DFT results

formula	space group	case	lab value	method	remark	result
monoclinic AlNbO4	C2/m	Re substituting for Nb, 1 in 6	-	DFT (PBEsol)	-	total spin moment per cell 2 μ_B; max. atomic spin moment ms 0.815 μ_B
PtPdAgGa	P4mm	-	-	HSE06 hybrid DFT	-	elastic stiffness constant C33 186.2 GPa; elastic stiffness constant C44 65.00 GPa; VRH Poisson's ratio 0.343
Fe1 Sc1 Zr2	P4mm	-	-	HSE06 hybrid DFT	-	density of states N(E) averaged over approximately EF ± 0.4 eV 0.540 states/eV per atom
Ta3RhCo8	P2/m	V substituting for Ta (next to 12 Co), 1 in 6	-	HSE06 hybrid DFT	-	substitutional energy 0.8 eV
Al3 Ge2 Mg3 Zn1	P-62m	(10-10) face, slab thickness = 5.8 Å	-	r2SCAN+rVV10	-	surface energy γ 1.0 J m⁻²
trimagnesium dinitride (Mg3N2)	P6_3/mmc	(10-10) face, slab thickness = 9.0 Å	bulk Mg3N2 (anti-bixbyite, Ia-3): band gap 2.8 eV	HSE12	-	calculated VBM–CBM gap 1.6 eV
Ca3 Cl1 I2 P1	P4/mmm	-	-	DFT (PBEsol)	-	cell volume per atom 30 Å³ per atom
Ca2 N3 Nb1	C2/c	-	-	HSE06 hybrid DFT	-	conduction-band effective mass 0.52 m0
Hg7 Se3 Te4	Cm	neutral Hg-site vacancy (V_{Hg}) (site 1 of 7), 42-atom host supercell, chemical potentials taken from the elemental phases	-	N12	doubtful: it includes the strain energy of another functional's geometry	energy of formation 1.6 eV
Mg2GeSiAs4	I-4	-	-	r2SCAN meta-GGA	-	elastic stiffness constant C44 44.41 GPa; largest normal-mode wavenumber at the simulation cell's Brillouin-zone center 385.2 cm^-1; VRH Poisson's ratio 0.290; polycrystalline P-wave velocity 5.179 km s⁻¹; transverse elastic wave velocity in the polycrystal 2.815 km s⁻¹; ΘD (elastic) 323.8 K
iridium monosilicide (IrSi)	P2_1/c	(100) face, slab thickness = 4.2 Å	-	r2SCAN+rVV10	-	density of states N(E) averaged over approximately EF ± 0.2 eV 0.231 states/eV per atom
C4 Mo1 W3	P-6m2	(11-20) face, slab thickness = 7.2 Å	-	HSE06 hybrid DFT	-	WF 4.6 eV
Co1 Ru1 Si2 Y2	P-4m2	neutral interstitial H (H_{i}), 24 atoms per supercell	-	r2SCAN meta-GGA	-	maximum host-atom displacement Δr_max 0.095 angstrom
Al8 Cu3 Ru1	Pm-3m	Pd replacing Cu (Pd_{Cu}), 1/6 substitution	-	HSE06 hybrid DFT	-	density of states N(E) averaged over approximately EF ± 0.4 eV 0.355 states/eV per atom
In1 S2 Se2 Ta2	Imm2	(100) face, slab thickness = 6.8 Å	-	DFT-LDA	-	E_vac − E_VBM 4.6 eV
Hf1 S1 Se3 Sn1	-	neutral antisite S on the Sn sublattice (S_{Sn}) in a sheet, 24 atoms per supercell	-	r2SCAN meta-GGA	doubtful	electron affinity 5.4 eV
fergusonite LuNbO4	C2/c	P substituting for O (4-fold site), 12.5% P	-	HSE06 hybrid DFT	-	calculated maximum gap around the Fermi energy 1.391 eV; calculated electronic gap between occupied and empty levels 1.391 eV; total spin moment per cell 1 μ_B; max. atomic spin moment ms 0.459 μ_B
Ti3Pd3Ge2Si	P-62m	-	-	SevenNet-l3i5 (machine-learned potential)	-	elastic stiffness constant C44 62.05 GPa; VRH Poisson's ratio 0.344; polycrystalline P-wave velocity 5.330 km s⁻¹; transverse elastic wave velocity in the polycrystal 2.599 km s⁻¹; ΘD (elastic) 348.6 K
Si3 Y1	I4/mmm	Cd replacing Y (Cd_{Y}) (site 2 of 2), 1/8 substitution	-	r2SCAN meta-GGA	doubtful	substitutional energy 3.4 eV
MgPbTeSe	P-1	-	-	r2SCAN meta-GGA	-	conduction-band effective mass 0.27 m0
As3 Ba2 P3	Cm	-	-	rVV10	doubtful: it includes the strain energy of another functional's geometry	mixing energy relative to BaP3 and BaAs3 in the C2/m structure 40.13 meV atom⁻¹
Al1 Mg3 Pd4	I4/mmm	neutral Al-site vacancy (V_{Al}), 32 atoms per supercell	-	r2SCAN meta-GGA	-	density of states N(E) averaged over approximately EF ± 0.4 eV 0.349 states/eV per atom
Cr3 Pt12 V1	Im-3m	-	-	DFT (PBEsol)	-	density 18.36 g/cc; average nearest-neighbor distance ⟨dNN⟩ 2.721 angstrom; lattice constant a 7.725 angstrom; mean nearest-neighbour (NN) distance of vanadium for a coordination number of 12 2.718 angstrom; mean nearest-neighbour (NN) distance of chromium for a coordination number of 12 2.736 angstrom
Ag1 Cu1 Hg1 S4 Si1	I-4	-	-	PET-MAD-S 1.6 (machine-learned potential)	without LO-TO splitting	highest Γ-point phonon frequency 481 cm^-1